First-principles data

Compound, Space group, System, Method, Result, measured
ZnSiN2, R3m, -, DFT (PBE), hole eff. mass (directional harmonic avg.) 0.527 m0; Voigt–Reuss–Hill shear modulus 89.93 GPa; Young's modulus (Voigt–Reuss–Hill average) 228.9 GPa; C11 313.3 GPa; C12 109.9 GPa, -
Sr4Cd4Pb3Te3, Cm, (001)-plane biaxial strain: -4.5%, DFT (PBE), volume 33 Å³ per atom, -
NbRe, Cmmm, -, PET-OMat-S (machine-learned potential), volume 16 Å³ per atom, -
ZrSnSe4, P-3m1, "+2% biaxial strain in the (0001) plane, other dimensions held", PBE0, calculated E_g (direct) 2.469 eV, -
ScF3, Fm-3m, -, DFT (PBE), calculated E_g (direct) 3.727 eV, -
Pb3Ga5, C222, -, r2SCAN meta-GGA, enthalpy of formation 0.1 eV atom⁻¹, -
RuCu2Co2, I4/mmm, on the lattice of RuRh2Co2, r2SCAN+rVV10, magnetization M 0.8 μB per atom, -
In4GaAl2P7, R3m, -, DFT (PBE), m_e* 0.10 m0, -
KNa2AsO4, I-42m, -, SevenNet-l3i5 (machine-learned potential), C44 24.56 GPa; Poisson's ratio ν_H in the Hill approximation 0.298; longitudinal wave velocity of the polycrystalline aggregate 4.721 km s⁻¹; polycrystalline shear wave velocity 2.534 km s⁻¹; Debye temperature Θ_D from the average sound velocity 335.5 K, -
ordered Si0.5Ge0.5, Pmma, -, DFT (PBE), unit-cell parameter a 3.970 Å; unit-cell edge length b 3.965 Å; lattice parameter c 11.23 Å; mass density 3.784 g/cm³; mean nearest-neighbour (NN) spacing 2.420 Å, -
Co3NiSi4, R3, under uniaxial strain of -4.5% in the [1-100] direction, DFT (PBEsol), density of states within about 0.2 eV of the Fermi energy 0.399 states/eV per atom; σ_uniaxial (tensile > 0) -15.71 GPa, -
GaAs, F-43m, in the unit cell of GaP, DFT-LDA, Voigt–Reuss–Hill shear modulus 48.93 GPa; Young's modulus (Voigt–Reuss–Hill average) 129.6 GPa; C11 165.3 GPa; C12 101.3 GPa; C44 65.03 GPa, "unstrained GaAs (F-43m): shear modulus = 46.6 GPa, Young's modulus = 124 GPa; unstrained GaAs (zincblende, F-43m): C11 = 122.1 GPa, C12 = 53.8 GPa (300 K, recommended value); unstrained GaAs (β-ZnS type, F-43m): C44 = 59.44 GPa (single crystal, 298 K)"